Simulation summary

| Compound | Case | Method | Average DOS within approximately ±0.2 eV of the Fermi level [states/eV per atom] | Spin polarization ratio near the Fermi energy [%] | Highest spin magnetic moment among all atomic sites [Bohr magnetons] |
|---|---|---|---|---|---|
| Co | (0001) film, approximately 10 Å thick, with Ni on the outermost Co sites | DFT-LDA | 1.220 | -71.11 | 1.577 |